[r2SCAN meta-GGA] InThNS2 (space group P4/nmm): distance to the next valence band = 0.82 eV
[r2SCAN meta-GGA] PaGeO4Cl (space group C2/m): distance to the next valence band = 0.08 eV
[r²SCAN+rVV10] RbScIn2Br6 (space group R-3): distance to the next valence band = 0.14 eV
[r²SCAN+rVV10] C11H10ClN3O (space group P-1): distance to the next valence band = 0.01 eV
[r2SCAN meta-GGA] Rb2Zn5P4 (space group Cmcm): distance to the next valence band = 0.00 eV
[r2SCAN meta-GGA] BaTaF7 (space group P2_1/m): distance to the next valence band = 0.00 eV
[r²SCAN+rVV10] C11H10O4 (space group P-1): distance to the next valence band = 0.02 eV
[r²SCAN+rVV10] RbK3Ag2Sb2 (space group Pm): distance to the next valence band = 0.25 eV